Computed values

reactant complex (RC) for the abstraction Ta(CH3)3Cl2(g) + H(g) → Ta(CH2)(CH3)2Cl2(g) + H2(g), multiplicity = 2 by ωB97X-D3(BJ) -> entropy at 298 K and 1 bar relative to the separated reactants -55.8 J/(mol K), total Hirshfeld charge on the first reactant's atoms -0.02 e, net spin population on the first reactant's atoms 0.04
zinc blende Al0.67Sc0.33N with Zn on 8.33% of the cation sites and O on 8.33% of the anion sites, stress-free, one quasi-random Al28Sc16Zn4N44O4 cell by r²SCAN+rVV10 -> effective coordination number of N 3.8, mean bond length of N 1.950 Å, effective coordination number of O 3.6, mean bond length of O 2.010 Å
low-density a-InGaZnO4 (ρ = 5.24 g/cm³), metal with the most spin at an O vacancy holding one H (charge 0; with one electron trapped on metals) by HSE06 on r²SCAN geometries (remark: not checked against measurements; a learned potential made the glass; this method's Ga and In couplings were 30 to 70% too small in two measured radicals; the isotropic part lacks core polarization; such forms are almost never the stable ones; some sites may ionize in a larger cell; some sites have a separate and much higher structure than the next lower charge's) -> isotropic ¹¹⁵In hyperfine coupling (mean over 16 sites where that is In) 5527 MHz, isotropic ¹¹⁵In hyperfine coupling (lowest of 16 sites where that is In) 2823 MHz, isotropic ¹¹⁵In hyperfine coupling (highest of 16 sites where that is In) 7353 MHz, scatter (1σ) of the isotropic ¹¹⁵In hyperfine coupling (over 16 sites where that is In) 1502 MHz, isotropic ¹¹⁵In hyperfine coupling (mean over the 7 sites where it's bonded to 3 O) 6322 MHz, isotropic ¹¹⁵In hyperfine coupling (mean over the 9 sites where it's bonded to 4 O) 4910 MHz
beta-Si3N4 (P63/m), C on Si's site next to Mg on Si's site, charge -1, spin 1/2, about C1 symmetry, nucleus: Si with 4 N at 1.70 to 1.75 Å, 1.7 Å from the atom with the most spin by HSE06 (remark: the isotropic part lacks core polarization) -> principal ²⁹Si hyperfine value (smallest in size) 25.2 MHz, principal ²⁹Si hyperfine value (middle in size) 27.3 MHz, principal ²⁹Si hyperfine value (largest in size) 28.9 MHz